Calculated properties

* orthorhombic NiCo7 [Immm]: r²SCAN volume 11 Å³/atom
* KBe4As3 [P4/mmm], neutral K vacancy, 32-atom cell: HSE06 (remark: doubtful) net spin moment of the cell 0.000 μB, largest spin moment on one atom 0.000 μB
* Ta4Ga2C [Pbam]: GAM calculated band gap 0.0 eV
* monoclinic Ag2CaBa2S4 [C2/m], (010) surface, t_film = 6.1 Å: MACE-MPA-0 (machine-learned potential) surface energy 0.8 J/m2
* ilmenite-type TiZnO3, gallium substituting for zinc, 1 of 8 replaced: r²SCAN calculated widest gap near the Fermi level 3.335 eV, calculated gap between filled and empty levels 0.000 eV; vs experimental value: undoped TiZnO3 (R-3): band gap 3.1 eV
* monoclinic Cu2NiTi [P21/m]: SevenNet-0 (machine-learned potential) (remark: doubtful: it relaxed to a cell whose proportions differ from the given one's by over 8%) bulk modulus 136 GPa
* monoclinic AlGa5N6 [Pm]: r²SCAN lattice constant a 5.481 Å, lattice constant b 3.166 Å, lattice constant c 7.754 Å
* monoclinic EuRbAsS3 [P21/c]: r²SCAN largest spin moment on one atom 6.526 μB
* tetragonal NiCoCaSi2 [I-4m2]: r²SCAN+rVV10 formation energy -0.6 eV/atom
* Pb2SiGeO6 [Fm-3m]: HSE06 formation energy -1.6 eV/atom
* trigonal Sn3Ge2Si3 [P3m1], neutral silicon-site vacancy (site 2 of 3), 32-atom cell, μi = μi(pure element): HSE06 (remark: doubtful: it includes the strain energy of another functional's geometry) formation energy 1.5 eV
* Mg3Y3PdGa2 [P31m], neutral Ga-on-Mg antisite, 27-atom cell: LAK density of states within about 0.4 eV of the Fermi level 0.566 states/eV per atom
* orthorhombic AlInS2 [Pnma], neutral antisite aluminum on the indium sublattice, 32-atom cell, μi = μi(pure element): r²SCAN+rVV10 formation energy 0.9 eV
* orthorhombic NiNbTa [Fddd], (100) surface, t_film = 6.3 Å: r²SCAN+SOC density of states within about 0.2 eV of the Fermi level 1.131 states/eV per atom
* Cd4Al6O12Te [I-43m], Si substituting for Al, 1 in 12: HSE06 (remark: doubtful: the moment doesn't fit the electron count, so bands are partly filled on this k-mesh) calculated widest gap near the Fermi level 3.409 eV, calculated gap between filled and empty levels 0.000 eV, net spin moment of the cell 0.750 μB, largest spin moment on one atom 0.024 μB
* hexagonal LuKO2 [P63/mmc], (11-20) surface, t_film = 6.7 Å: r²SCAN surface energy 1.1 J/m2
* hexagonal Ga2MnMg6 [P-62m], (10-10) surface, t_film = 13.9 Å: r²SCAN (remark: not the ground state) mean distance to the nearest neighbour 2.874 Å, distance between the film's outermost nuclei 12.07 Å, shortest distance between two atoms 2.828 Å
* orthorhombic CaH2F4 [Fddd], (010) surface, t_film = 7.5 Å: LDA calculated band gap 6.8 eV
* tetragonal FeKAs [P4/nmm], (100) surface, t_film = 3.8 Å: GGA-PBEsol work function 2.3 eV
* orthorhombic La2OS2 [Cmc21], (010) surface, t_film = 7.6 Å: HISS+SOC calculated band gap 3.4 eV
* SrPtH4 [Immm]: vdW-DF3-opt1 volume 12 Å³/atom
* monoclinic ZnSr2O3 [C2/c], (001) surface, t_film = 17.7 Å: optB88-vdW ionization energy 4.7 eV
* α-SnS, zinc substituting for tin, 1 of 16 replaced: HSE06 lattice constant a 11.38 Å, lattice constant b 3.939 Å, lattice constant c 4.555 Å, mean distance from the doped site to its 3 nearest neighbours 2.280 Å, change in volume per atom 0.732 %
* cubic Ba4NaB3N6 [Im-3m], yttrium substituting for barium, 1 of 16 replaced: HSE06 (remark: doubtful: the k-mesh, or the interpolation on it, may be too coarse) calculated widest gap near the Fermi level 3.078 eV
* rhombohedral CrMgO3 [R-3]: GGA-PBEsol formation energy -2.3 eV/atom
* tetragonal VTi2HfN4 [P4mm]: r²SCAN lattice constant a 3.043 Å, lattice constant c 8.594 Å
* trigonal Mo4S3SeTe4 [P3m1], antimony substituting for tellurium (site 1 of 4), 1 of 12 replaced: rev-vdW-DF2 calculated gap between filled and empty levels 0.000 eV
* Nb3W3Mo2 [Immm], (010) surface, 9.0 Å film: r²SCAN+D3(BJ)-ATM density of states within about 0.2 eV of the Fermi level 0.655 states/eV per atom
* orthorhombic TlAg2AsS4 [I222], (010) surface, t_film = 6.8 Å: GGA-PBEsol calculated smallest direct gap 1.267 eV
* tetragonal GaAlAg6Mg8 [I4/mmm]: MS1 (remark: doubtful: it includes the strain energy of another functional's geometry) formation energy -0.2 eV/atom
* Zr2PtGe [P21/m], (010) surface, 5.9 Å film: LDA density of states within about 0.2 eV of the Fermi level 0.919 states/eV per atom
* CsCl-type AlNi, rhenium substituting for nickel, 1 of 16 replaced: LAK density of states within about 0.4 eV of the Fermi level 0.477 states/eV per atom